Li$_5$SbO$_5$ (C2/m) by r²SCAN+rVV10 -> net magnetic moment μ 0.00 μB/atom
Ge2SiSe6 (I-42d) by r²SCAN+rVV10 -> net magnetic moment μ 0.00 μB/atom
B16PoSe15 (Cm) by r²SCAN+D4 -> net magnetic moment μ 0.00 μB/atom
BaIr2Zn2 (I4/mmm) by r2SCAN meta-GGA -> net magnetic moment μ 0.00 μB/atom
Y$_4$InS$_2$ (Cmcm) by r2SCAN meta-GGA -> net magnetic moment μ 0.00 μB/atom
Pa$_3$Mn$_2$Al$_3$ (Cmcm) by r2SCAN meta-GGA -> net magnetic moment μ 0.48 μB/atom
Mg$_2$Nb$_2$O$_7$ (C2/m) by r2SCAN meta-GGA -> net magnetic moment μ 0.00 μB/atom
BiNi$_2$InO$_6$ (R3) by r2SCAN meta-GGA -> net magnetic moment μ 0.00 μB/atom
Mn$_3$Co$_4$Sn (I4/mmm) by r2SCAN meta-GGA -> net magnetic moment μ 1.64 μB/atom
BiCuTe$_2$ (Pnma) by r2SCAN meta-GGA -> net magnetic moment μ 0.00 μB/atom
Zr4RuPd (I422) by r2SCAN meta-GGA -> net magnetic moment μ 0.00 μB/atom
Li4Ni5Co3O16 (Cm) by r²SCAN+U (remark: the magnetic order is undecided) -> net magnetic moment μ 0.04 μB/atom
Mg$_3$NF$_3$ (Pm-3m) by r²SCAN+rVV10 -> net magnetic moment μ 0.00 μB/atom
Ag3InGa2S6 (I-4) by HSE06+D3 -> net magnetic moment μ 0.00 μB/atom
Hf$_6$Pd$_7$Al$_{16}$ (Fm-3m) by r²SCAN+rVV10 -> net magnetic moment μ 0.00 μB/atom
Mg2Ti3O8 (P63mc) by HSE06 hybrid DFT -> net magnetic moment μ 0.00 μB/atom